Σ13(134) boundary in copper decorated with sulfur at interstitial void 1 | LDA (VASP, on a learned potential's structure, mesh ang: 32) | segregation energy per defect: -0.696 eV | boundary energy: 0.69 J/m²